DFT results

cadmium(II) bromide (CdBr2) [No. 186]
functional: r2SCAN+rVV10
lattice thermal conductivity along a at 300 K by the Boltzmann equation in r2SCAN: 2.33 W/(m K)
lattice thermal conductivity along b at 300 K by the Boltzmann equation in r2SCAN: 2.33 W/(m K)
lattice thermal conductivity along c at 300 K by the Boltzmann equation in r2SCAN: 0.64 W/(m K)
free path beyond which half of the heat is carried at 300 K by the Boltzmann equation in r2SCAN: 16.2 nm
mean lattice thermal conductivity with one isotope of each element at 300 K by the Boltzmann equation in r2SCAN: 1.77 W/(m K)
share of the heat-carrying phonons' scattering that is by four-phonon collisions at 300 K by the Boltzmann equation in r2SCAN: 11.1 %

chalcopyrite silver gallium telluride
functional: r2SCAN+rVV10
lattice thermal conductivity along a at 300 K by the Boltzmann equation in r2SCAN: 1.59 W/(m K)
lattice thermal conductivity along b at 300 K by the Boltzmann equation in r2SCAN: 1.59 W/(m K)
lattice thermal conductivity along c at 300 K by the Boltzmann equation in r2SCAN: 1.53 W/(m K)
free path beyond which half of the heat is carried at 300 K by the Boltzmann equation in r2SCAN: 42.9 nm
mean lattice thermal conductivity with one isotope of each element at 300 K by the Boltzmann equation in r2SCAN: 1.58 W/(m K)
share of the heat-carrying phonons' scattering that is by four-phonon collisions at 300 K by the Boltzmann equation in r2SCAN: 26.6 %
experiment: thermal conductivity 1 W/(m K) (chalcopyrite, 300 K)